SiOC(CF3)(CHC(CF3)(O))* on Rh(211) by rev-vdW-DF2 → d_min(O–Rh), adsorbate O to surface Rh 2.04 Å, d_min(C–Rh), adsorbate C to surface Rh 2.11 Å, d_min(Si–Rh), adsorbate Si to surface Rh 2.34 Å, max. O-C bond length (adsorbate) 1.43 Å, max. C-C bond length (adsorbate) 1.56 Å, O–Si bond length in the adsorbate 1.69 Å